Calculated properties

Ru5Co in R32, (10-10) surface, 5.3 Å film by r2SCAN (remark: doubtful) → avg. NN distance r_NN 2.527 Å, z_max − z_min of the slab's atomic positions 3.889 Å, shortest interatomic distance d_min 2.486 Å
perovskite calcium tin oxide, (1 0 0) face, 5.7 Å film by HSE06 → avg. NN distance r_NN 2.047 Å, z_max − z_min of the slab's atomic positions 4.801 Å, shortest interatomic distance d_min 1.940 Å
SrPbSe2 in R-3m, (11-20) surface, 4.4 Å film by HSE06 → avg. NN distance r_NN 2.826 Å, z_max − z_min of the slab's atomic positions 1.985 Å, shortest interatomic distance d_min 2.775 Å
hafnium digermanide (HfGe2), (100)-oriented film, about 8 Å thick, with Si for the outermost Ge by PBEsol → avg. NN distance r_NN 2.601 Å, thickness d from the bottommost to the topmost atom 6.056 Å, d_NN between a substituted site and the rest of the film 2.777 Å